With DFT (r2SCAN), we obtain for ZnMnScS$_4$ [Imma] a centroid of the Zn-projected phonon DOS of 139 cm-1, a centroid of the Mn-projected phonon DOS of 179 cm-1, a centroid of the Sc-projected phonon DOS of 207 cm-1 and a centroid of the S-projected phonon DOS of 235 cm-1.

Calculations on mobile holes (h⁺) in C6H4AgN5 [#2] with r2SCAN+SOC (remark: The holes are so heavy that they may hop rather than move in bands, which the calculation assumes) yield a thermoelectric power at 900 K and a carrier density of 1e+18 cm⁻³ of 799 μV/K, a thermoelectric power at 900 K and a carrier density of 1e+19 cm⁻³ of 601 μV/K, a thermoelectric power at 900 K and a carrier density of 1e+20 cm⁻³ of 402 μV/K and a thermoelectric power at 900 K and a carrier density of 1e+21 cm⁻³ of 199 μV/K.